First-principles data

substitutional Ti on the Al site at the Σ5 (310)[001] symmetric tilt grain boundary in L1₂-ordered Al3Sc, on an Al site at a distance of 2.2 Å from the grain boundary plane, 1 solute atom per 1.06 nm² of boundary
functional: r2SCAN
remark: not checked against measurements
segregation energy from a substitutional site in bulk Al3Sc (negative if bound): -0.42 eV